DFT results

crystal, symmetry, case, functional, result, experiment
RuInO3, P31c, -, DFT-r2SCAN, ρ_calc 7.51 g/cm^3; formation energy with respect to competing phases 150 meV per atom; cohesive energy 4.76 eV per atom; electronic density of states at the Fermi level N(EF) 0.05 per eV per atom, -
TiZnN2, Pmc21, NSP calculation, DFT-r2SCAN, ρ_calc 4.91 g/cm^3; cohesive energy 4.99 eV per atom, -
cubic perovskite MnBaO3, -, -, r²SCAN+U, ρ_calc 6.69 g/cm^3, "MnBaO3 (β, hexagonal, P63/mmc): density 6.11 g/cm³ (X-ray density)"
CrBiGeO5, Fmm2, -, r²SCAN+U+rVV10, ρ_calc 6.35 g/cm^3; formation energy with respect to competing phases 329 meV per atom, -
Mg4B3H4O6F, P21/c, -, r²SCAN+rVV10, ρ_calc 2.60 g/cm^3; formation energy with respect to competing phases 128 meV per atom; cohesive energy 5.04 eV per atom, -
Ga2RhV, P-3m1, -, DFT-r2SCAN, ρ_calc 8.27 g/cm^3; formation energy with respect to competing phases 158 meV per atom; cohesive energy 4.31 eV per atom; electronic density of states at the Fermi level N(EF) 0.49 per eV per atom, -
TiMnCaN3, Cc, -, DFT-r2SCAN, ρ_calc 3.81 g/cm^3; formation energy with respect to competing phases 106 meV per atom; cohesive energy 5.24 eV per atom; electronic density of states at the Fermi level N(EF) 0.21 per eV per atom, -
Cr9Cd3TeS15, Pm, -, DFT-r2SCAN, ρ_calc 4.28 g/cm^3; formation energy with respect to competing phases 35 meV per atom; cohesive energy 3.85 eV per atom, -
Mn6LaTe8, Fm-3m, -, DFT-r2SCAN, ρ_calc 6.09 g/cm^3; cohesive energy 3.41 eV per atom; electronic density of states at the Fermi level N(EF) 0.26 per eV per atom, -
MoTa2C2, R3m, -, DFT-r2SCAN, ρ_calc 12.99 g/cm^3; formation energy with respect to competing phases 65 meV per atom; cohesive energy 7.85 eV per atom; electronic density of states at the Fermi level N(EF) 0.49 per eV per atom, -
TaMgSbO6, Pbcn, -, r²SCAN+rVV10, ρ_calc 7.05 g/cm^3; formation energy with respect to competing phases 10 meV per atom; cohesive energy 5.93 eV per atom, -
SiB2CS2, P3m1, -, r²SCAN+rVV10, ρ_calc 2.76 g/cm^3; formation energy with respect to competing phases 30 meV per atom; cohesive energy 5.64 eV per atom, -
Al8Fe3Mn, P42/mnm, -, DFT-PBEsol, ρ_calc 4.81 g/cm^3; formation energy with respect to competing phases 18 meV per atom; electronic density of states at the Fermi level N(EF) 0.27 per eV per atom, -
Mn2Cr3, I4/mmm, -, r²SCAN+rVV10, ρ_calc 6.81 g/cm^3; formation energy with respect to competing phases 28 meV per atom; cohesive energy 3.61 eV per atom; electronic density of states at the Fermi level N(EF) 0.44 per eV per atom, -
AgFe2Ge, P-3, -, DFT-r2SCAN, ρ_calc 8.50 g/cm^3; formation energy with respect to competing phases 38 meV per atom; cohesive energy 4.03 eV per atom; electronic density of states at the Fermi level N(EF) 0.39 per eV per atom, -
ReHfBa2N5, Pnma, -, DFT-r2SCAN, ρ_calc 7.79 g/cm^3; formation energy with respect to competing phases -89 meV per atom; cohesive energy 5.86 eV per atom, -